Calculated properties

amorphous In-Ga-Zn-O (In:Ga:Zn = 5:1:6), Zn atom (bonded to 4 O; 3.31 Å from the defect) at interstitial H (charge -1; as H on metal; nearest metals Zn at 1.7 Å, In at 1.9 Å, Zn at 2.2 Å, Zn at 3.3 Å and Zn at 3.3 Å)
functional: r2SCAN
remark: such values missed their lab check; a learned potential made the glass; usually not the lowest form at this charge
quadrupole coupling C_Q of ⁶⁷Zn: 28.5 MHz
field-gradient asymmetry η: 0.58

a-GaZnO (Ga:Zn = 1:2), Zn atom (bonded to 4 O; 3.17 Å from the defect) at an O vacancy holding two H (charge 0; as two H on metals; the missing O was bonded to 2 Ga and 1 Zn; nearest metals Zn at 1.7 Å, Ga at 2.3 Å, Ga at 2.3 Å, Zn at 3.4 Å and Ga at 3.4 Å)
functional: r2SCAN
remark: such values missed their lab check; a learned potential made the glass
quadrupole coupling C_Q of ⁶⁷Zn: -16.8 MHz
field-gradient asymmetry η: 0.06

amorphous In-Zn oxide (In:Zn = 1:5), Zn atom (bonded to 4 O at 1.95 to 2.01 Å), defect-free, quenched sample 3
functional: r2SCAN
remark: such values missed their lab check; a learned potential made the glass
quadrupole coupling C_Q of ⁶⁷Zn: 19.8 MHz
field-gradient asymmetry η: 0.21

a-InZnO (In:Zn = 1:2), Zn atom (bonded to 4 O; 3.18 Å from the defect) at interstitial H (charge -1; as a hydroxyl; nearest metals Zn at 2.5 Å, Zn at 2.6 Å, Zn at 2.7 Å, Zn at 2.8 Å and Zn at 2.9 Å)
functional: HSE06 on r²SCAN geometries
remark: such values missed their lab check; a learned potential made the glass; it may ionize in a larger cell; metals trap two of the electrons, and in HSE06 such forms are almost never as stable as charge +1; includes a lasting rearrangement of the glass
quadrupole coupling C_Q of ⁶⁷Zn: -3.9 MHz

a-GaZnO (Ga:Zn = 2:1), Zn atom (with a share of the trapped electrons; neighbours O at 1.97, 2.09 and 2.22 Å; nearest metal Zn at 2.39 Å; 3.76 Å from the defect) at interstitial H (charge -1; as a hydroxyl; nearest metals Ga at 2.4 Å, Zn at 2.5 Å, Zn at 3.1 Å, Ga at 3.1 Å and Zn at 3.2 Å)
functional: HSE06 on r²SCAN geometries
remark: such values missed their lab check; a learned potential made the glass; it may ionize in a larger cell; metals trap two of the electrons
quadrupole coupling C_Q of ⁶⁷Zn: 22.6 MHz
field-gradient asymmetry η: 0.79

amorphous In-Ga-Zn-O (In:Ga:Zn = 2:1:3), Zn atom (bonded to 4 O; 3.12 Å from the defect) at interstitial H (charge -1; as H on metal; nearest metals Ga at 1.6 Å, Zn at 1.9 Å, Zn at 3.1 Å, In at 3.2 Å and In at 3.3 Å)
functional: LAK on r²SCAN geometries
remark: such values missed their lab check; a learned potential made the glass; usually not the lowest form at this charge; includes a lasting rearrangement of the glass
quadrupole coupling C_Q of ⁶⁷Zn: 20.3 MHz

amorphous In-Ga-Zn-O (In:Ga:Zn = 1:3:2), Zn atom (bonded to 4 O; 2.87 Å from the defect) at interstitial H (charge +1; as a hydroxyl; nearest metals Ga at 2.4 Å, In at 2.6 Å, Ga at 2.7 Å, Zn at 2.9 Å and Ga at 3.2 Å)
functional: HSE06 on r²SCAN geometries
remark: such values missed their lab check; a learned potential made the glass
quadrupole coupling C_Q of ⁶⁷Zn: 14.1 MHz

a-GaZnO (Ga:Zn = 1:5), Zn atom (bonded to 4 O; 3.43 Å from the defect) at an O vacancy holding one H (charge +1; as H on metal; the missing O was bonded to 1 Ga and 3 Zn; nearest metals Zn at 1.7 Å, Zn at 2.1 Å, Zn at 2.2 Å, Ga at 3.0 Å and Zn at 3.4 Å)
functional: LAK on r²SCAN geometries
remark: such values missed their lab check; a learned potential made the glass
quadrupole coupling C_Q of ⁶⁷Zn: 32.2 MHz

a-GaZnO (Ga:Zn = 1:1), Zn atom (bonded to 4 O at 1.94 to 2.11 Å), defect-free, quenched sample 3
functional: r2SCAN
remark: such values missed their lab check; a learned potential made the glass; the sign means little, as η is near 1
quadrupole coupling C_Q of ⁶⁷Zn: 28.4 MHz
field-gradient asymmetry η: 0.97

a-InZnO (In:Zn = 1:3), Zn atom (bonded to 4 O; 3.82 Å from the defect) at an O vacancy (charge 0; the missing O was bonded to 2 In and 1 Zn; nearest metals Zn at 1.2 Å, In at 1.9 Å, In at 2.1 Å, Zn at 3.2 Å and Zn at 3.4 Å)
functional: r2SCAN
remark: such values missed their lab check; a learned potential made the glass
quadrupole coupling C_Q of ⁶⁷Zn: 29.6 MHz
field-gradient asymmetry η: 0.17

low-density amorphous InGaZnO4 (5.24 g/cm³), Zn atom (bonded to 4 O; 3.84 Å from the defect) at an O vacancy (charge +2; the missing O was bonded to 1 In, 1 Ga and 1 Zn; nearest metals Ga at 2.4 Å, In at 2.5 Å, Zn at 2.6 Å, Ga at 2.8 Å and Zn at 3.3 Å)
functional: LAK on r²SCAN geometries
remark: such values missed their lab check; a learned potential made the glass
quadrupole coupling C_Q of ⁶⁷Zn: -25.5 MHz

amorphous In-Ga-Zn-O (In:Ga:Zn = 5:1:3), Zn atom (bonded to 4 O; 3.89 Å from the defect) at an O vacancy holding one H (charge -1; as H on metal; the missing O was bonded to 3 In and 1 Zn; nearest metals In at 1.6 Å, In at 2.0 Å, Zn at 2.1 Å, In at 2.7 Å and In at 3.4 Å)
functional: LAK on r²SCAN geometries
remark: such values missed their lab check; a learned potential made the glass; it may ionize in a larger cell; metals trap two of the electrons, and in HSE06 such forms are almost never as stable as charge +1
quadrupole coupling C_Q of ⁶⁷Zn: 18.9 MHz

amorphous In-Ga-Zn oxide (In:Ga:Zn = 1:3:6), Zn atom (bonded to 5 O; 3.32 Å from the defect) at an O vacancy holding one H (charge -1; as H on metal; the missing O was bonded to 1 In, 1 Ga and 2 Zn; nearest metals Zn at 1.9 Å, Zn at 2.0 Å, Ga at 2.0 Å, In at 2.2 Å and Zn at 2.8 Å)
functional: HSE06 on r²SCAN geometries
remark: such values missed their lab check; a learned potential made the glass; it may ionize in a larger cell; metals trap two of the electrons, and in HSE06 such forms are almost never as stable as charge +1
quadrupole coupling C_Q of ⁶⁷Zn: 12.7 MHz

amorphous In-Ga-Zn oxide (In:Ga:Zn = 3:2:1), Zn atom (bonded to 5 O; 3.83 Å from the defect) at an O vacancy holding two H (charge 0; as two H on metals; the missing O was bonded to 2 In, 1 Ga and 1 Zn; nearest metals Zn at 1.7 Å, Ga at 2.0 Å, In at 2.8 Å, In at 2.8 Å and In at 3.2 Å)
functional: LAK on r²SCAN geometries
remark: such values missed their lab check; a learned potential made the glass; includes a lasting rearrangement of the glass
quadrupole coupling C_Q of ⁶⁷Zn: -23.2 MHz

amorphous In-Ga-Zn-O (In:Ga:Zn = 1:2:1), Zn atom (bonded to 4 O and 1 H; to 4 O without the defect; 1.90 Å from the defect) at an O vacancy holding two H (charge +2; as one H on metal and a hydroxyl; the missing O was bonded to 2 Ga and 1 Zn; nearest metals Ga at 1.7 Å, Zn at 2.1 Å, Ga at 2.9 Å, Ga at 3.1 Å and Zn at 3.3 Å)
functional: LAK on r²SCAN geometries
remark: such values missed their lab check; a learned potential made the glass; includes a lasting rearrangement of the glass
quadrupole coupling C_Q of ⁶⁷Zn: -23.5 MHz

amorphous In-Ga-Zn-O (In:Ga:Zn = 1:1:4), Zn atom (bonded to 4 O at 1.90 to 1.99 Å), defect-free, quenched sample 6
functional: HSE06 on r²SCAN geometries
remark: such values missed their lab check; a learned potential made the glass; the sign means little, as η is near 1
quadrupole coupling C_Q of ⁶⁷Zn: -14.2 MHz

a-InZnO (In:Zn = 1:1), Zn atom (bonded to 4 O at 1.86 to 2.02 Å), defect-free, quenched sample 7
functional: r2SCAN
remark: such values missed their lab check; a learned potential made the glass
quadrupole coupling C_Q of ⁶⁷Zn: 25.6 MHz
field-gradient asymmetry η: 0.77

amorphous In-Ga-Zn-O (In:Ga:Zn = 2:3:1), Zn atom (bonded to 5 O at 1.92 to 2.27 Å), defect-free, quenched sample 8
functional: r2SCAN
remark: such values missed their lab check; a learned potential made the glass; the sign means little, as η is near 1
quadrupole coupling C_Q of ⁶⁷Zn: -9.5 MHz
field-gradient asymmetry η: 0.97

a-InZnO (In:Zn = 5:1), Zn atom (bonded to 4 O at 1.90 to 2.11 Å), defect-free, quenched sample 6
functional: r2SCAN
remark: such values missed their lab check; a learned potential made the glass
quadrupole coupling C_Q of ⁶⁷Zn: 22.7 MHz
field-gradient asymmetry η: 0.71

amorphous In-Ga-Zn-O (In:Ga:Zn = 1:1:2), Zn atom (bonded to 4 O; 2.59 Å from the defect) at interstitial H (charge +1; as a hydroxyl; nearest metals Zn at 2.4 Å, Zn at 2.6 Å, Zn at 2.8 Å, Ga at 2.9 Å and In at 3.0 Å)
functional: HSE06 on r²SCAN geometries
remark: such values missed their lab check; a learned potential made the glass; includes a lasting rearrangement of the glass
quadrupole coupling C_Q of ⁶⁷Zn: 18.4 MHz

amorphous In-Ga-Zn oxide (In:Ga:Zn = 3:1:1), Zn atom (bonded to 3 O; to 4 O without the defect; 2.48 Å from the defect) at an O vacancy (charge 0; the missing O was bonded to 3 In and 1 Zn; nearest metals In at 2.0 Å, In at 2.1 Å, Zn at 2.5 Å, In at 2.7 Å and Zn at 2.9 Å)
functional: LAK on r²SCAN geometries
remark: such values missed their lab check; a learned potential made the glass; it may ionize in a larger cell
quadrupole coupling C_Q of ⁶⁷Zn: 43.3 MHz